First-principles data

1. MoS2TaTe2 (P3m1), +2.4% biaxial strain in (0001), no Poisson relaxation: PBE+D3(BJ) density of states within about 0.2 eV of the Fermi level 0.550 states/eV per atom, energy relative to the unstrained cell 13.58 meV/atom, mean in-plane stress, positive in tension 4.395 GPa
2. B4HfNb (P6/mmm): LAK density of states within about 0.2 eV of the Fermi level 0.234 states/eV per atom
3. Hf2Si6Ti (C222): AM05 density of states within about 0.2 eV of the Fermi level 0.379 states/eV per atom
4. Ga3N2Sb (P3m1), biaxial ε_∥ = +1.5%, (0001) plane: DFT-LDA (remark: doubtful: the k-mesh, or the interpolation on it, may be too coarse) density of states within about 0.2 eV of the Fermi level 0.189 states/eV per atom